Calculated properties

PBEsol predicts that VHfTaO6 [P42nm] has a formation enthalpy of -2.91 eV per atom.
SevenNet-l3i5 (machine-learned potential) predicts that LaNi3Si2 [P63/mmc] has a formation enthalpy of -0.68 eV per atom.
r2SCAN predicts that YTlGeBr₆ [P312, no. 149] has a formation enthalpy of -1.50 eV per atom.
LDA predicts that SrAu₂SiTe₃Se [P1, no. 1] (remark: doubtful: it includes the strain energy of another functional's geometry) has a formation enthalpy of -0.38 eV per atom.
r2SCAN gives Na2MoCl2F4 [C2/m] a formation enthalpy of -2.48 eV per atom.
r²SCAN+D3(BJ) predicts that GeTeSe [P2₁/c, no. 14] (remark: doubtful: it includes the strain energy of another functional's geometry) has a formation enthalpy of -0.13 eV per atom.
PBEsol predicts that CsKSiF₂Br₂Cl₂ [F222, no. 22] has a formation enthalpy of -2.03 eV per atom.
PBEsol predicts that YAuAgIn [F4̄3m, no. 216] has a formation enthalpy of -0.59 eV per atom.
PET-OMAD-S (machine-learned potential) gives Rh2PtIn [I4/mmm] a formation enthalpy of -0.19 eV per atom.
PBEsol predicts that Hf₃W₃C₄Si₂ [P3m1, no. 156] has a formation enthalpy of -0.45 eV per atom.
r²SCAN+rVV10 gives a nanosheet of HfSeH₂ [R3̄m, no. 166] (1 monolayer) (remark: doubtful: it includes the strain energy of another functional's geometry) a formation enthalpy of -0.84 eV per atom.
PBEsol gives Ga₃AlN₄ [Cm, no. 8] a formation enthalpy of -0.85 eV per atom.
r2SCAN gives Sr₄Ca₆PdIr₃ [P1, no. 1] a formation enthalpy of -0.30 eV per atom.
PET-MAD-S 1.6+D3(BJ) (machine-learned potential) predicts that Ta2NbSe6H3 [Cm] has a formation enthalpy of -0.80 eV per atom.
AM05 predicts that CsLiTeBr₄Cl₂ [C2, no. 5] has a formation enthalpy of -1.09 eV per atom.
HSE06 predicts that MgSc₄PtCu₂ [R3̄m, no. 166] (remark: doubtful: it includes the strain energy of another functional's geometry) has a formation enthalpy of -0.51 eV per atom.